{"compound": "threefold vacancy beside Si and Sr in HfO2 at Δμ(O) = −3 eV", "method": "VASP (PBEsol, Makov-Payne)", "relaxation energy of the first electron [eV]": 1.43, "optical depth of the first electron [eV]": 2.07, "correlation energy U [eV]": -0.438, "binding energy [eV]": 3.03}